Computed values

With a mean-field microkinetic model on RPBE//rev-vdW-DF2 (worse than guessing on published processes), we obtain for thermal ALD cycle [RuCl2(CO)3]2/purge/CH3OH/purge for Ru growth on Ru(0001) (doses: 10 Pa for 2 s then 100 Pa for 10 s, with 5 s purges) (remark: this model missed its lab check; the model has no sink for the precursor's carbon, so any that stays limits growth; unlimited, CVD-like growth from an endless supply of gas) a net growth per cycle of ruthenium at a deposition temperature of 400 °C of 1.9 atoms/nm².
Calculations on thermal ALD of RuSi on Ru/Si-terminated CsCl-type RuSi(110) from [RuCl2(CO)3]2, then SiHCl3, then H2 (doses: 10 Pa for 2 s then 100 Pa for 10 s then 100 Pa for 10 s, with 5 s purges) with a mean-field microkinetic model on r²SCAN+rVV10//rev-vdW-DF2 (worse than guessing on published processes) (remark: this model missed its lab check; growth from the precursor alone may be false; the model has no sink for the precursor's carbon, so any that stays limits growth; some by-products' volatility is assumed; self-limited growth, off the film's composition; the amount may depend on the film's assumed reach) yield a net growth per cycle of ruthenium at a deposition temperature of 300 °C of 7.7 atoms/nm² and a net growth per cycle of silicon at a deposition temperature of 300 °C of 12 atoms/nm².